## intermetallic Sc3ZrCu8 (P3m1)
r2SCAN results
width of hyperbolic range: 0.00 eV
mean interband ε2 from 800 to 2500 nm: 49